[r2SCAN+rVV10] fluorosilicate glass (SiOF) with 7% F (modelled as Si36F8O68), reaction Si-F + HF → Si-F + HF of one molecule with one Si-F bond, at one 1.58 Å bond picked as typical, with the attacked Si bonded to F at 1.58, O at 1.60, O at 1.60 and O at 1.61 Å, and the leaving F to 1 Si (remark: this method missed its lab check on reaction energies; the glass is a bond-switching model; an exchange, so it measures only a rearrangement of the glass): ΔG of reaction with the byproduct outgassed at 25 °C, 1 bar per gas = 0.00 eV, ΔG of reaction with the byproduct outgassed at 400 °C, 1 bar per gas = 0.00 eV, ΔG of reaction with the byproduct outgassed at 900 °C, 1 bar per gas = 0.00 eV
[transition-state theory with Eckart tunneling on r2SCAN-D4//ωB97X-D3(BJ)] gas-phase reaction MoOCl4 + Si(OH)(CH3)(OSiH3)2 → MoO(OSi(CH3)(OSiH3)2)Cl3 + HCl, second reactant: a molecular model of a silanol beside a methyl; surface modeled: a low-k organosilicate (remark: not checked against measurements): log₁₀ of the rate coefficient in cm³ molecule⁻¹ s⁻¹ at 100 °C in the high-pressure limit = -16.4, log₁₀ of the rate coefficient in cm³ molecule⁻¹ s⁻¹ at 200 °C in the high-pressure limit = -16.4, log₁₀ of the rate coefficient in cm³ molecule⁻¹ s⁻¹ at 300 °C in the high-pressure limit = -16.5, log₁₀ of the rate coefficient in cm³ molecule⁻¹ s⁻¹ at 400 °C in the high-pressure limit = -16.5